DFT results

HSE06 gives the point defect Cr_{Ti} in rutile titania (charge 0, spin 1, about C2 symmetry, nucleus: Ti with 6 O at 1.85 to 2.09 Å, 3.55 Å from the atom with the most spin, mean of 2 alike) (remark: hardly checked against measurements for such a metal) a smallest-magnitude principal value of the ⁴⁷Ti hyperfine tensor of -0.64 MHz, a principal value of A(⁴⁷Ti) with the second-largest magnitude of -0.67 MHz, a principal titanium-47 hyperfine parameter of greatest magnitude of -1.39 MHz and a core contribution to A_iso(⁴⁷Ti) of 0.23 MHz.